- the gas-phase dissociation Zn(SiMe3) → Zn + SiMe3: r2SCAN-D4//ωB97X-D3(BJ) (remark: not checked against measurements) bond dissociation energy at 0 K 0.66 eV
- dissociation of ZrHCl into ZrH and Cl in the gas phase: r2SCAN-D4//ωB97X-D3(BJ) (remark: not checked against measurements; a ground state's spin is unsure) bond dissociation energy at 0 K 5.16 eV
- the gas-phase dissociation WCl5(NHMe2) → WCl5 + HNMe2: PBE0-D3(BJ)//ωB97X-D3(BJ) (remark: not checked against measurements) bond dissociation energy at 0 K 1.32 eV
- dissociation of MgFCl into MgF and Cl in the gas phase: CCSD(T)//ωB97X-D3(BJ) (remark: not checked against measurements) bond dissociation energy at 0 K 4.74 eV
- dissociation of RuCl₃Br into RuCl₃ and Br in the gas phase: ωB97M-V//ωB97X-D3(BJ) (remark: not checked against measurements; a ground state's spin is unsure) bond dissociation energy at 0 K 1.82 eV
- dissociation of HCOCl into CHCl and O in the gas phase: PBE0-D3(BJ)//ωB97X-D3(BJ) (remark: not checked against measurements; a ground state's spin is unsure) bond dissociation energy at 0 K 7.84 eV
- the gas-phase dissociation TaF4(NCO) → TaF3(NCO) + F: ωB97M-V//ωB97X-D3(BJ) (remark: not checked against measurements) bond dissociation energy at 0 K 5.91 eV
- the gas-phase dissociation IrMeF → IrF + CH3: PBE0-D3(BJ)//ωB97X-D3(BJ) (remark: not checked against measurements; includes a large, rough spin-orbit shift; a ground state's spin is unsure) bond dissociation energy at 0 K 2.86 eV
- the gas-phase dissociation BHI2 → BHI + I: PBE0-D3(BJ)//ωB97X-D3(BJ) (remark: not checked against measurements) bond dissociation energy at 0 K 3.54 eV
- the gas-phase dissociation HONO → NO + OH, parent molecule: nitrous acid: CCSD(T)//ωB97X-D3(BJ) (remark: not checked against measurements) bond dissociation energy at 0 K 2.01 eV
- gas-phase dissociation AlMe(NHMe) → AlMe + NHMe: B2GP-PLYP-D3(BJ)//ωB97X-D3(BJ) (remark: not checked against measurements) bond dissociation energy at 0 K 2.70 eV
- gas-phase dissociation WF5(NEtMe) → WF4(NEtMe) + F: r2SCAN-D4//ωB97X-D3(BJ) (remark: not checked against measurements) bond dissociation energy at 0 K 4.85 eV